We ran DFT (r2SCAN) on AgZnF$_3$ (space group P4/mbm, no. 127) and found that its energy above hull is 0.0 meV/atom, its cohesive energy is 3.42 eV/atom and its density is 6.18 g/cm³.

When In3Al5O12 (space group Ia-3d) is calculated with DFT (r2SCAN), the energy above hull is 48 meV/atom, the cohesive energy is 5.68 eV/atom and the density is 5.38 g/cm³.